DFT results

Within PET-OMAD-S (machine-learned potential), SrAg2SiS3Se (space group P1) is found to have a lowest q = 0 optical phonon frequency ν_opt (minus sign if imaginary) of 49.83 cm^-1.